First-principles data

## FePS [#14], wavelength: 850, thickness: 800, diameter: 10, bias: 2.8, gap: HSE06, bands: semilocal
AMSET (on r2SCAN's bands) results
electron mobility in the photodiode: 52.5 cm² V⁻¹ s⁻¹
μp in the photodiode: 55.8 cm² V⁻¹ s⁻¹

## Rb2SnAs2 [Ibam]
r²SCAN results
mass density: 3.96 g/cm3
E_hull (compound itself excluded from the hull): -17 meV/atom
cohesive energy: 2.65 eV atom⁻¹

## MgAl2O4 spinel [Fd-3m]
r2SCAN0 results
net spin moment: 0.00 μ_B/atom

## B20 OsSi
Boltzmann equation in r2SCAN results
coherence fraction κC/(κP + κC) at 300 K from r2SCAN BTE calculations: 0.49 %
κph anisotropy ratio (max/min, 300 K, r2SCAN-BTE): 1.00
lowest principal lattice thermal conductivity at 300 K from the phonon Boltzmann equation with r2SCAN force constants: 17.08 W m⁻¹ K⁻¹
average frequency-normalised phonon linewidth at 300 K (Boltzmann transport, r2SCAN): 0.50 %
directionally averaged lattice thermal conductivity κL at 300 K from the r2SCAN phonon BTE: 17.08 W m⁻¹ K⁻¹
r²SCAN κl,avg at T = 300 K and grain size d = 20 nm: 5.5 W m⁻¹ K⁻¹

## GaGe₂Na₆ [#166]
r2SCAN+rVV10 results
ωp,a: 1.83 eV
plasma frequency ωp along b: 1.83 eV
plasma frequency along the c axis: 4.40 eV
maximum directional plasma frequency ωp,max: 4.40 eV

## CoGe₃La [#107]
r2SCAN+rVV10 results
middle principal plasma frequency normalised by the highest: 0.94
flat-surface solar absorptance: 44 %
daylight transmittance at a film thickness of 10 nm: 18 %
−ε1/ε2 at 633 nm: 0.00
R(633 nm): 58 %
difference in reflectivity between polarization directions at a wavelength of 633 nm: 0 points

## Fe₃MnZr₂ [#166]
r²SCAN results
mass density: 7.41 g/cm3
E_hull (compound itself excluded from the hull): 5 meV/atom
cohesive energy: 4.95 eV atom⁻¹
DOS at the Fermi level: 0.34 per eV per atom

## O₈Si₂V₃ [#7]
r2SCAN+U results
heat of formation: -2.73 eV atom⁻¹